Formula & Space group & Case & measured & Method & Remark & Result \\
\hline
Sr$_{2}$BeP$_{2}$(100) surface & Cmc2$_{1}$ & 3.9 Å thick film & - & PET-OMAD-S (machine-learned potential) & - & γ$_{surf}$ 0.70 J m⁻² \\
MgCd$_{5}$ZnTe$_{7}$ & R3m & neutral vacancy on the Te sublattice (VTe) (site 6 of 7), 42-atom cell, chemical potentials of the pure elements & - & DFT-LDA & doubtful: it includes the strain energy of another functional's geometry & energy of formation 3.16 eV \\
InTaO$_{3}$(100) surface & C2/m & 9.5 Å thick film & - & HSE & - & electron affinity χ 4.06 eV \\
Ni3Sn-type UPt$_{3}$ & - & - & ordered moment = 0.02 μB (MgCd3 type, for U, approximate value, neutron diffraction) & GGA-PBEsol & - & DOS within ~0.2 eV of E$_{F}$ 1.704 states/eV per atom; spin polarisation near the Fermi level 67.55 %; largest local spin magnetic moment μ$_{spin}$ 1.185 μB \\
TiAgZnIn & P4mm & substitutional Cd on the In site (CdIn), substitution level 1/8 & - & HSE & - & ΔE$_{sub}$ 0.18 eV \\
Mg2Ag2BiSb & Imma & - & - & GGA-PBEsol & - & DOS within ~0.4 eV of E$_{F}$ 0.204 states/eV per atom; maximum zone-centre phonon frequency ω$_{max}$ of the modelled cell 207.1 cm^-1 \\
RhPtNiAl$_{3}$(110) surface & P4mm & 4.1 Å thick film & - & r²SCAN & - & DOS within ~0.2 eV of E$_{F}$ 0.612 states/eV per atom \\
SrSnS$_{2}$ & Pmn2$_{1}$ & - & - & GGA-PBEsol & - & cell volume per atom 25.5 Å³/atom \\
Pd$_{2}$Ni$_{3}$ & R$\bar{3}$m & - & - & r2SCAN+rVV10 & - & net magnetic moment μ 0.58 μ_B/atom \\
Ga$_{3}$B$_{2}$P$_{3}$Sb$_{2}$(11$\bar{2}$0) surface & R3m & 7.5 Å thick film & - & vdW-DF2 & - & E$_{vac}$ − E$_{VBM}$ 5.21 eV \\
AuSb & Pnma & - & - & HSE & - & DOS within ~0.4 eV of E$_{F}$ 0.329 states/eV per atom \\
Pd$_{3}$Cd$_{4}$ & Immm & - & - & r²SCAN & - & DOS within ~0.4 eV of E$_{F}$ 0.303 states/eV per atom \\
FeNbGe$_{2}$(100) surface & P4/nmm & 7.2 Å thick film & - & GGA-PBEsol & - & DOS within ~0.2 eV of E$_{F}$ 0.741 states/eV per atom; spin polarisation near the Fermi level -5.69 %; largest local spin magnetic moment μ$_{spin}$ 2.010 μB \\
Hf5Fe4Al & P4/mmm & (101) surface, 12.2 Å film & - & HSE & - & net magnetic moment μ 0.42 μ_B/atom \\
ZrAuZn$_{2}$(110) surface & Fm$\bar{3}$m & 4.5 Å thick film & - & optB88-vdW & doubtful: it includes the strain energy of another functional's geometry & γ$_{surf}$ 1.06 J m⁻² \\
Ag$_{4}$CuS$_{2}$ & R$\bar{3}$m & - & - & BEEF-vdW & - & enthalpy of formation -0.02 eV/atom \\
IrIn$_{2}$BiO$_{8}$(010) surface & Cmmm & 3.5 Å thick film & - & HSE & not the ground state & theoretical energy gap 1.13 eV \\
K5AuCl4 & C2/m & - & - & TASK & - & directional harmonic mean hole mass ⟨1/m$_{h}$*⟩⁻¹ 2.712 m0 \\
Ti$_{3}$Mo$_{2}$(0001) surface & R$\bar{3}$m & 4.6 Å thick film & - & WC & - & DOS within ~0.2 eV of E$_{F}$ 1.515 states/eV per atom \\
ScZrFeSi$_{2}$ & C2/m & - & - & MS0 & - & DOS within ~0.4 eV of E$_{F}$ 0.586 states/eV per atom \\
MnGaSn & I4/mmm & (001) surface, 6.1 Å film & - & GGA-PBEsol & - & largest local spin magnetic moment μ$_{spin}$ 2.946 μB \\
V$_{5}$Ni & Cmmm & - & - & GGA-PBEsol & - & cell volume per atom 12.4 Å³/atom \\
ScRu$_{6}$P$_{4}$ & P$\bar{6}$m2 & neutral vacancy on the P sublattice (VP) (9-fold site), 33-atom cell, chemical potentials of the pure elements & - & HSE & doubtful: it includes the strain energy of another functional's geometry & energy of formation 6.11 eV \\
W$_{2}$MoGe$_{2}$Si$_{4}$(110) surface & I4mm & 9.1 Å thick film & - & rev-vdW-DF2 & doubtful: it includes the strain energy of another functional's geometry & γ$_{surf}$ 2.26 J m⁻² \\
γ-tellurium dioxide(100) surface & - & 8.6 Å thick film & - & GGA-PBEsol & - & electron affinity χ 3.91 eV \\
W$_{4}$SeS$_{7}$ & Cm & - & - & rev-vdW-DF2 & - & cell volume per atom 18.3 Å³/atom \\
YScIn$_{2}$N$_{4}$ & I4/mmm & neutral vacancy on the N sublattice (VN) (next to 4 In, 1 Sc and 1 Y), 32-atom host supercell & - & GGA-PBEsol & - & theoretical E$_{gap}$ (HOMO-LUMO) 0.000 eV \\
K$_{6}$O$_{2}$Se(11$\bar{2}$0) surface & P$\bar{3}$1m & 10.3 Å thick film & - & HSE & - & electron affinity χ 1.00 eV \\
Ag$_{2}$Al$_{2}$SSe$_{3}$(100) surface & C2 & 5.4 Å thick film & - & GGA-PBEsol & - & E$_{vac}$ − E$_{VBM}$ 6.08 eV \\
Mg$_{5}$Ag$_{2}$Zn & Pbam & - & - & GGA-PBEsol & - & DOS within ~0.4 eV of E$_{F}$ 0.298 states/eV per atom \\
Ta$_{2}$Co$_{2}$AlSb & I$\bar{4}$2d & - & - & optPBE-vdW & doubtful: it includes the strain energy of another functional's geometry & enthalpy of formation -0.35 eV/atom \\
VSe5 & Cmcm & sheet, 2 layers & - & rVV10 & - & work function 4.76 eV \\